formula; symmetry; method; remark; result
NaLiTaNbO₆; #146; MACE-MPA-0 (machine-learned potential); -; "shear modulus (Hill average) 56.50 GPa; Young's modulus (Hill average) 142.2 GPa; elastic constant C11 182.2 GPa; elastic constant C12 49.24 GPa; elastic constant C13 56.74 GPa; elastic constant C33 195.2 GPa"
Cd₂SeS; #8; PET-OMAD-S (machine-learned potential); -; "shear modulus (Hill average) 15.60 GPa; Young's modulus (Hill average) 42.79 GPa; energy of mixing from CdSe and CdS in the P63mc structure 2.489 meV/atom; Poisson's ratio (Hill average) 0.371; longitudinal speed of sound in a polycrystal 3.796 km/s; transverse speed of sound in a polycrystal 1.718 km/s"
Ba4Sc2TaNbO12; I4/mmm; MACE-MPA-0 (machine-learned potential); -; "shear modulus (Hill average) 88.29 GPa; Young's modulus (Hill average) 220.0 GPa; highest zone-centre vibration of the computed cell 774.5 cm⁻¹; energy of mixing from Ba2ScTaO6 and Ba2ScNbO6 in the P4/mmm structure -0.214 meV/atom"
NbTa₂VSe₈; #2; PET-OMat-S (machine-learned potential); not the ground state; "shear modulus (Hill average) 48.27 GPa; Young's modulus (Hill average) 112.1 GPa; highest zone-centre vibration of the computed cell 258.6 cm⁻¹; energy of mixing from NbV3Se8 and NbTa3Se8 in the C2/m structure -11.83 meV/atom; Poisson's ratio (Hill average) 0.162; longitudinal speed of sound in a polycrystal 4.109 km/s"